DFT results

Calculations on WMoO4 in Cm with PET-MAD-S 1.6+D3(BJ) (machine-learned potential) yield a bulk modulus K of 112 GPa.